Calculated properties

amorphous HfO2 with 6.7 OH per 100 Å² of surface, reaction O-H* + Hf(MeCp)2Me2 → O-Hf(MeCp)2Me* + CH4 (Hf(MeCp)2Me2 = dimethylbis(methylcyclopentadienyl)hafnium) at a full inhibitor layer of acetylacetone (enol) (bound by Hacac + OH* → C5H7O2* + H2O; 3.3 per nm²), less one molecule per cell,, 1.19 nm² supercell; rev-vdW-DF2//r2SCAN+rVV10 (remark: not checked against measurements; a surface atom is drawn up, over an unknown barrier; an unconfirmed saddle; one patch of a glass that a learned potential made); transition-state energy referenced to the reactants at infinite separation 1.14 eV; activation energy E_a referenced to the adsorbed state 1.78 eV; increase in TS energy caused by the inhibitor, relative to the uninhibited surface, each at its best site 1.43 eV
W (110), bare, reaction Si(OH)(OtBu)3 → Si(OH)(OtBu)2* + OtBu* (Si(OH)(OtBu)3 = tris(tert-butoxy)(hydroxy)silane) at a full inhibitor layer of butanethiol (bound by BuSH → C4H9S* + ½ H2; 6.1 per nm²), 1.48 nm² supercell; optB88-vdW//r2SCAN+rVV10 (remark: not checked against measurements; a surface atom is drawn up, over an unknown barrier; from a constrained structure, not a true saddle); transition-state energy referenced to the reactants at infinite separation 12.17 eV; activation energy E_a referenced to the adsorbed state 13.05 eV; increase in TS energy caused by the inhibitor, relative to the uninhibited surface, each at its best site 13.72 eV
amorphous SiO2 with 4.1 OH per 100 Å² of surface, reaction O-H* + HfCl4 → O-HfCl3* + HCl at a full inhibitor layer of (dimethylamino)dimethyl(3,3,3-trifluoropropyl)silane (bound by SiMe2(C2H4CF3)(NMe2) + H* → SiC5H10F3* + C2H7N; 2.1 per nm²), less one molecule per cell,, 1.45 nm² supercell; optB88-vdW//r2SCAN+rVV10 (remark: not checked against measurements; one patch of a glass that a learned potential made; the slab has a lower form); transition-state energy referenced to the reactants at infinite separation -0.44 eV; activation energy E_a referenced to the adsorbed state 0.55 eV; increase in TS energy caused by the inhibitor, relative to the uninhibited surface, each at its best site 0.25 eV; reaction energy with the products still adsorbed, referenced to the separated reactants -0.82 eV; reaction energy between isolated reactants and isolated products -0.38 eV
amorphous Al2O3 with 7.2 OH per nm², reaction O-[C3H9Si]* + WF6 → O-WF5* + [C3H9Si]F at a full inhibitor layer of (dimethylamino)trimethylsilane (bound by SiMe3(NMe2) + H* → SiC3H9* + C2H7N; 2.7 per nm²), 1.11 nm² cell; r2SCAN+rVV10 (remark: not checked against measurements; one patch of a glass that a learned potential made; the slab has a lower form); transition-state energy referenced to the reactants at infinite separation 0.44 eV; activation energy E_a referenced to the adsorbed state 0.90 eV; reaction energy with the products still adsorbed, referenced to the separated reactants -1.78 eV; reaction energy between isolated reactants and isolated products -1.05 eV